Compound; Symmetry; Theory; Formation energy [eV per atom]; experimental value
Ba3Pt2Zn4; C2/m, No. 12; DFT-r2SCAN; -0.54; -
Ca2Pd2Sn3; C2/m, No. 12; DFT-r2SCAN; -0.68; -
Sc8GaS4; I4/m, No. 87; DFT-r2SCAN; -1.33; -
LaNi4Cu; Cmmm, No. 65; DFT-r2SCAN; -0.21; LaNi4Cu (P6/mmm): formation enthalpy -143.1 kJ/mol (298 K)
La4Rh7Bi6; Im-3m; DFT-r2SCAN; -0.67; -
ScNiRu; Imma; DFT-r2SCAN; -0.45; -
Mg8Rh2Zn; C2/m, No. 12; DFT-r2SCAN; -0.26; -
C11H11NO2; P21/m, No. 11; r2SCAN+rVV10; -0.13; -